Calculated properties

Within HSE06 hybrid DFT, ScRhGe (P-62m) is found to have a calculated band-gap energy of 0.00 eV.
Within BEEF-vdW, NbTa2W5 (P-4m2, no. 115) is found to have a formation enthalpy of -0.08 eV per atom.
AgSn2Sb (R-3m) was studied in PET-OMat-S (machine-learned potential) (remark: without LO-TO splitting), where its maximum zone-center phonon frequency (no LO-TO splitting) equals 107 cm-1.
AuPdTi (I4mm, no. 107) was studied in HSE06 hybrid DFT, where its formation enthalpy equals -0.69 eV per atom.